First-principles data

We ran HSE06+BSE on Zr3TiO8 in P-43m (+1.6% biaxial strain in the (001) plane) and found that its binding energy of the lowest Q = 0 exciton is 0.593 eV, its lowest bright exciton energy is 4.515 eV and its refractive index n at 589 nm with electron-hole interaction is 2.363. We ran DFT (r2SCAN) on Ga3Al2AsSb4 in Imm2 (+1.5% uniaxial strain along [010]) and found that its elastic strain energy is 1.736 meV/atom and its uniaxial normal stress (compression negative) is 1.323 GPa.